First-principles data

orthorhombic Y5Ga2Sn (Fmmm, #69) was studied in r2SCAN+SOC, where its mean density of states in a window of roughly ±0.4 eV centred on EF equals 0.887 states/eV per atom.
A neutral Pt antisite on the Se site (site 3 of 4) in monoclinic TiSnPt2Se8 (C2/m, #12) (24-atom cell) was studied in r2SCAN+rVV10, where its mean density of states in a window of roughly ±0.4 eV centred on EF equals 0.293 states/eV per atom.
Cl substituting for Te (site 2 of 2) in Y8As3Te4S (R-3m) (25% Cl) was studied in LAK, where its mean density of states in a window of roughly ±0.4 eV centred on EF equals 0.371 states/eV per atom.
A neutral N interstitial in ZrTiCSe (P-6m2) (32-atom cell) was studied in BLYP, where its mean density of states in a window of roughly ±0.4 eV centred on EF equals 0.336 states/eV per atom.
A Ta-on-vanadium substitution in hexagonal VMoN2 (P-6m2, #187) (1 in 9) was studied in r2SCAN+SOC, where its mean density of states in a window of roughly ±0.4 eV centred on EF equals 0.450 states/eV per atom.
Within vdW-DF, a Zr-on-Ti substitution in tetragonal TiNbCo4Al2 (P-4m2, #115) (1 in 4) is found to have a mean density of states in a window of roughly ±0.4 eV centred on EF of 0.860 states/eV per atom.
Within optPBE-vdW, tetragonal Zr2CuS4 (I41/amd, #141) is found to have a mean density of states in a window of roughly ±0.4 eV centred on EF of 0.403 states/eV per atom.
Within r2SCAN+rVV10, trigonal Ta4V2C3 (P3m1, #156) is found to have a mean density of states in a window of roughly ±0.4 eV centred on EF of 0.361 states/eV per atom.
A neutral Ca-on-Bi antisite in CaPt7Bi2P2 (I4/mmm) (24-atom cell) was studied in DFT-PBEsol, where its mean density of states in a window of roughly ±0.4 eV centred on EF equals 0.355 states/eV per atom.
A neutral Ti antisite on the Au site in hexagonal Ti4AuInN2 (P-6m2, #187) (32-atom cell) was studied in DFT (r2SCAN), where its mean density of states in a window of roughly ±0.4 eV centred on EF equals 0.593 states/eV per atom.
Within BEEF-vdW, tetragonal Ti3Ru2 (P4/mmm, #123) is found to have a mean density of states in a window of roughly ±0.4 eV centred on EF of 0.624 states/eV per atom.
Mg5NbO6 (C2/m) was studied in DFT (r2SCAN), where its mean density of states in a window of roughly ±0.4 eV centred on EF equals 0.568 states/eV per atom.
Within optB86b-vdW, Hf2RuSi2 (C2/m) is found to have a mean density of states in a window of roughly ±0.4 eV centred on EF of 0.491 states/eV per atom.
La4Y4Bi3Sb (I4mm) was studied in DFT (r2SCAN), where its mean density of states in a window of roughly ±0.4 eV centred on EF equals 0.890 states/eV per atom, its Hill shear modulus equals 32.86 GPa, its E_VRH equals 82.46 GPa, its excess enthalpy over a mechanical mixture of P4/nmm LaYBi and P4/nmm LaYSb equals 1.096 meV per atom, its VRH Poisson's ratio equals 0.255 and its polycrystalline P-wave velocity equals 3.755 km/s.
A neutral Zr antisite on the Sc site (3-fold site) in rhombohedral Sc8ZrN6 (R-3, #148) (30-atom cell) was studied in DFT (r2SCAN), where its mean density of states in a window of roughly ±0.4 eV centred on EF equals 0.369 states/eV per atom.
Within DFT-PBEsol, a neutral Ga antisite on the Cu site in orthorhombic TaCuGaAl (Pmmm, #47) (32-atom cell) is found to have a mean density of states in a window of roughly ±0.4 eV centred on EF of 0.285 states/eV per atom.